PbTi2O6 [P-31m]
functional: HSE06
birefringence at 193 nm on HSE06's bands: 0.081
refractive index at 193 nm on HSE06's bands: 1.81

Li2Fe3F8 [P-1]
functional: HSE06
birefringence at 193 nm on HSE06's bands: 0.020
refractive index at 193 nm on HSE06's bands: 1.62